{"compound": "Tl2K3O4", "space_group": "C2/c, #15", "method": "DFT-r2SCAN", "volume [Å³/atom]": 21.0}